Simulation summary

Within r²SCAN, orthorhombic Sn3Ni2Ho3 (Cmcm) is found to have a crystal density of 9.29 g/cm³, an E_compound − E_competing phases of 3 meV/atom and a DOS(E_F) of 0.35 per eV per atom.

L21 AlHfNi2 was studied in r²SCAN, where its crystal density equals 9.77 g/cm³, its E_compound − E_competing phases equals 17 meV/atom, its E_coh equals 5.47 eV per atom and its DOS(E_F) equals 0.67 per eV per atom.

Within r²SCAN, orthorhombic Al4RhSr (Pmma) is found to have a crystal density of 4.18 g/cm³, an E_compound − E_competing phases of 3 meV/atom, an E_coh of 4.21 eV per atom and a DOS(E_F) of 0.27 per eV per atom.

tetragonal ReGd2O5 (P4/n) was studied in r²SCAN, where its crystal density equals 9.18 g/cm³, its E_compound − E_competing phases equals -14 meV/atom and its E_coh equals 6.74 eV per atom.

Within r2SCAN+U, tetragonal NbTiO4 (I41md) is found to have a crystal density of 4.97 g/cm³ and an E_compound − E_competing phases of -11 meV/atom.

Within r²SCAN, Mg7Ag2 (C2/m) is found to have a crystal density of 3.57 g/cm³, an E_compound − E_competing phases of 51 meV/atom, an E_coh of 2.04 eV per atom and a DOS(E_F) of 0.26 per eV per atom.

HfSiS (P4/nmm) was studied in optB86b-vdW, where its crystal density equals 7.99 g/cm³, its E_compound − E_competing phases equals -112 meV/atom and its DOS(E_F) equals 0.14 per eV per atom.

VMo2O6 (P42/mnm) was studied in r2SCAN+U+rVV10, where its crystal density equals 5.74 g/cm³, its E_compound − E_competing phases equals 13 meV/atom and its DOS(E_F) equals 0.20 per eV per atom.

Ba2PrInTe5 (Cmc21) was studied in r2SCAN+rVV10, where its crystal density equals 5.81 g/cm³ and its E_compound − E_competing phases equals -13 meV/atom.

orthorhombic GdCN2F (Cmcm) was studied in r²SCAN, where its crystal density equals 5.95 g/cm³, its E_compound − E_competing phases equals 10 meV/atom and its E_coh equals 6.24 eV per atom.

trigonal Mn2SrF6 (P-31m) was studied in r2SCAN+U, where its crystal density equals 3.76 g/cm³ and its E_compound − E_competing phases equals 37 meV/atom.

rhombohedral Ge2Se3 (R-3m) was studied in vdW-DF3-opt2, where its crystal density equals 5.73 g/cm³, its E_compound − E_competing phases equals 17 meV/atom and its DOS(E_F) equals 0.46 per eV per atom.

trigonal Sc2YN3 (P-3m1) was studied in r²SCAN, where its crystal density equals 4.91 g/cm³, its E_compound − E_competing phases equals 55 meV/atom and its E_coh equals 6.47 eV per atom.

monoclinic LaKSiSe4 (P21) was studied in r²SCAN, where its crystal density equals 4.15 g/cm³, its E_compound − E_competing phases equals -45 meV/atom and its E_coh equals 4.30 eV per atom.

triclinic Ba3Sb2O6 (P-1) was studied in r²SCAN, where its crystal density equals 5.57 g/cm³, its E_compound − E_competing phases equals -35 meV/atom and its E_coh equals 4.97 eV per atom.

tetragonal MnCu4S4 (I-42m) was studied in r²SCAN, where its crystal density equals 4.79 g/cm³, its E_compound − E_competing phases equals 16 meV/atom, its E_coh equals 3.85 eV per atom and its DOS(E_F) equals 0.37 per eV per atom.

tetragonal SbCl3F2 (antimony trichloride difluoride) (I-4) was studied in r2SCAN+D4, where its crystal density equals 3.01 g/cm³ and its E_compound − E_competing phases equals -5 meV/atom.

Co2GaGe (Fm-3m) was studied in r²SCAN, where its crystal density equals 9.17 g/cm³, its E_compound − E_competing phases equals 87 meV/atom, its E_coh equals 4.10 eV per atom and its DOS(E_F) equals 0.31 per eV per atom.

Within r²SCAN, tetragonal AlIn2As3 (I-4m2) is found to have a crystal density of 5.04 g/cm³, an E_compound − E_competing phases of 15 meV/atom and an E_coh of 3.29 eV per atom.

Within r²SCAN, orthorhombic NiNdO3 (Pnma) is found to have a crystal density of 7.56 g/cm³, an E_compound − E_competing phases of -68 meV/atom and a DOS(E_F) of 0.11 per eV per atom.

cubic AlIn3P4 (P-43m) was studied in r²SCAN, where its crystal density equals 4.23 g/cm³, its E_compound − E_competing phases equals 9 meV/atom and its E_coh equals 3.50 eV per atom.

Within r2SCAN+U, tetragonal NbNiLiO4 (P4322) is found to have a crystal density of 4.87 g/cm³ and an E_compound − E_competing phases of 45 meV/atom.

Within r2SCAN+rVV10, AgGa3As2Se2 (P-4m2) is found to have a crystal density of 5.51 g/cm³, an E_compound − E_competing phases of 18 meV/atom and an E_coh of 3.43 eV per atom.

Within r²SCAN, orthorhombic RhNbP (Pnma) is found to have a crystal density of 8.85 g/cm³, an E_compound − E_competing phases of -60 meV/atom, an E_coh of 6.06 eV per atom and a DOS(E_F) of 0.59 per eV per atom.